Computed values

When the (001) surface of Y2O2(O2) (C2/m) (ending in O over Y, from the bulk band edges) is calculated with r2SCAN, the ionization potential is 5.77 eV.
When a (110)-oriented surface of thiospinel Rh2FeS4 (S-terminated, with Rh beneath, from the bulk band edges) is calculated with r2SCAN, the ionization potential is 5.53 eV.
We ran HSE06 on the V_Te defect in AlCdSbTe (R3m, no. 160) (remark: further charges may be stable) and found that its transition level above valence band (+2/0) is 0.48 eV, its transition level below conduction band (+2/0) is 1.29 eV, its transition level above valence band (0/-2) is 1.43 eV and its transition level below conduction band (0/-2) is 0.35 eV.
When a (101)-oriented surface of chalcopyrite AlInAs2 (terminated by a half layer of As, with In beneath) is calculated with r2SCAN+rVV10, the outer atoms move out from slab middle (As) is -0.29 Å.
We ran HSE06 on H vacancy in C14H11LiO4 (P-1) (site 2i at 0.03 0.44 0.92) and found that its transition level above valence band (+1/0) is 0.01 eV, its transition level below conduction band (+1/0) is 4.43 eV, its transition level above valence band (0/-1) is 4.29 eV and its transition level below conduction band (0/-1) is 0.15 eV.
We ran r2SCAN on the (100) surface of SrVHTeO6 (P21/c) (ending in O over VO) and found that its surface energy is 0.40 J/m2.
We ran r2SCAN on the V_O–C_O complex in monoclinic ZrO2 (P21/c, no. 14) (remark: C_O–v_O(+6) may not be converged) and found that its transition level above valence band (+6/0) is 1.82 eV.
We ran r2SCAN with HSE06 band edges on the O_F defect in TiAg2F6 (P42/mnm, no. 136) (8j, frac. coords. 0.32 0.32 0.37) (remark: further charges may be stable) and found that its transition level above valence band (0/-1) is 1.92 eV and its transition level below conduction band (0/-1) is 2.30 eV.
When a (10-11)-oriented surface of Cd2Gd (P6/mmm, no. 191) (Cd-terminated, with Gd beneath) is calculated with r2SCAN, the moment within spheres of topmost atoms (Gd) is 7.37 μB.
When a random alloy of Mo0.872Sn0.128S2 (R3m) is calculated with r2SCAN+rVV10, the mixing energy is 89.6 meV/atom, the interaction parameter is 2.404 eV per shared site, the density is 4.83 g/cm³ and the volume above Vegard's law is 0.6 %.
We ran r2SCAN on a (110)-oriented surface of Ag2SbBS4 (Pmn21, no. 31) (Sb-terminated, with S beneath, from the bulk band edges) and found that its electron affinity is 3.91 eV.
We ran r2SCAN with HSE06 band edges on the K_Ba defect in Nb2MgBa3O9 (P-3m1, no. 164) (2d site at (1/3, 2/3, 0.33)) and found that its unpaired electrons (charge +1) is 0.00, its unpaired electrons (charge 0) is 1 and its unpaired electrons (charge -1) is 0.00.
When NiCeAs (P-6m2, no. 187) is calculated with r2SCAN, the formation energy is -1.13 eV/atom.
We ran r2SCAN with HSE06 band edges on the V_Hg defect in CdHgMg2S4 (I-42m, no. 121) (remark: further charges may be stable) and found that its emission width at 300 K (electron capture at charge -1) is 0.43 eV.
We ran HSE06 on interstitial Hf (Hf_i) diffusion in wurtzite GaN (charge state +4) (remark: In r2SCAN a form with the displaced host atom further from the guest, or the host further rearranged, lies up to 0.2 eV below the lowest compact form) and found that its migration barrier (within the (0 0 1) plane) is 1.70 eV.
When the V_Mg defect in Zn2CdMgSe4 (I-42m, no. 121) is calculated with HSE06 (remark: further charges may be stable), the transition level above valence band (+2/0) is 0.55 eV, the transition level below conduction band (+2/0) is 1.88 eV, the transition level above valence band (0/-1) is 0.99 eV, the transition level below conduction band (0/-1) is 1.44 eV, the transition level above valence band (-1/-2) is 1.01 eV and the transition level below conduction band (-1/-2) is 1.43 eV.